r2SCAN+rVV10 predicts that the band of the bend of CH bonded to two C and Hf (the 2nd highest in wavenumber of 6 such; one mode per cell) at the reacting site before the step O-Hf(C5H5)(NMe2)(OH)* + H2O → O-Hf(C5H5)(OH)2* + HNMe2 (earlier: HfCp(NMe2)3 binds at O-H and loses NMe2 as HNMe2, then H2O replaces the grafted group's NMe2 with OH, releasing HNMe2) on (101)-oriented alpha-cristobalite SiO$_{2}$ with 4.9 Q3 Si-OH surface sites per nm² (1.6 nm² supercell) (remark: not checked against measurements) has an infrared band strength per cell for out-of-plane polarisation of 0.1 km/mol.